Calculated properties

| compound | space group | system | experiment | functional | remark | result |
|---|---|---|---|---|---|---|
| Y2ZnRuO6 | Pmmm, No. 47 | - | - | r2SCAN meta-GGA | - | largest local moment 0.57 Bohr magnetons; saturation magnetization 0.00 T; energy of the lowest non-ferromagnetic order relative to the ferromagnetic state -62 meV per magnetic atom |
| TbFe2Al2B | P4/mmm, No. 123 | - | - | r2SCAN meta-GGA | 4f moments left out | largest local moment 1.80 Bohr magnetons; saturation magnetization 0.00 T; absolute DOS spin polarization at EF 0.00 %; energy of the lowest non-ferromagnetic order relative to the ferromagnetic state -56 meV per magnetic atom |
| AuVSe3 | P-3m1 | - | - | r²SCAN+rVV10 | - | formation energy per atom -0.4 eV per atom |
| Ca2Bi2(PO4)3Cl | P1, No. 1 | - | - | r2SCAN meta-GGA | - | calculated Eg^dir 4.33 eV |
| BiSeO2 | P4/nmm, No. 129 | - | - | r²SCAN+rVV10 | - | volume per atom 17 Å³/atom |
| MnRu3(10-10) slab | P63/mmc, No. 194 | - | - | r2SCAN meta-GGA | - | surface formation energy 2.7 J m⁻² |
| Sc3MoN5 | P-1, No. 2 | without spin polarization | - | r2SCAN meta-GGA | - | volume per atom 11 Å³/atom |
| Tm2S3 | R-3c | - | - | r2SCAN meta-GGA | - | K0 82 GPa |
| Mn3CH | C2, No. 5 | - | - | r2SCAN meta-GGA | - | K0 127 GPa |
| α-manganese sulphate | - | - | density 3.47 g/cm³ (α, X-ray density, from lattice constants) | r²SCAN+U | - | calculated density 3.44 g/cm3; E_hull (compound itself excluded from the hull) -130 meV per atom |
| Mn4VO10 | P42/mnm | - | - | r²SCAN+U | - | K0 244 GPa |
| Cr2CoGa | Pmma | - | - | r2SCAN meta-GGA | - | magnetic moment per atom 0.0 Bohr magnetons per atom |
| Mn3CuPo4 | P-42m, No. 111 | - | - | r2SCAN meta-GGA | the magnetic order is undecided | largest local moment 4.23 Bohr magnetons; saturation magnetization 0.19 T; absolute DOS spin polarization at EF 90 %; energy of the lowest non-ferromagnetic order relative to the ferromagnetic state -126 meV per magnetic atom |
| AgZn2AlO4 | I-42m, No. 121 | - | - | HSE06 hybrid DFT | - | calculated band gap Eg 1.9 eV |
| Fe2MoO6 | P42/mnm, No. 136 | - | - | r²SCAN+U | - | formation energy per atom -1.8 eV per atom |
| CdMoTe2 | Cm | - | - | PET-MAD, harmonic, on a structure that the potential relaxed and DFT didn't | - | wavenumber of the lowest-lying q = 0 optical phonon computed with an ML potential (negative for an unstable mode) 0 cm^-1; highest Γ-point phonon frequency without LO-TO splitting (machine-learning potential) 218 cm^-1; lowest cell-doubling zone-boundary phonon frequency (MLIP, imaginary modes shown as negative) -1 cm^-1; phonon ω_max (MLIP) 227 cm^-1 |